DFT results

rhombohedral intermetallic Nb6V7 in R-3m
functional: SevenNet-0 (machine-learned potential)
atomic volume: 15.8 A^3/atom

cubic intermetallic W2CrMn in Fm-3m
functional: r2SCAN meta-GGA
atomic volume: 13.4 A^3/atom